Task: estimate the vdW-DF-C09 result for the (11-20) face of AgAlCu5Pt (#160) (6.2 Å film).
Answer: work function 4.73 eV

Q: What does PBEsol give for the (11-20) face of Al2BaZn (#166) (8.6 Å film)?
A: The work function is 3.48 eV.